Calculated properties

W (Im-3m, #229), foreign Mo atom on the (110) crystal face, (5 4 -1) vicinal slab, no reconstruction, steps ∥ [1-11], terraces 11.6 Å across, 1 Mo/8.2 Å of step, Mo-for-W substitution at the step edge; RPBE on rescaled PBEsol geometries; magnetic moment on the Mo atom: 0.0 μB